r2SCAN with hybrid band edges gives amorphous Ta0.9Zr0.1O2.45 on GaN (remark: a learned potential made the glass) a valence band offset (VBO, barrier for holes from GaN into Ta₀.₉Zr₀.₁O₂.₄₅) of 1.271 eV.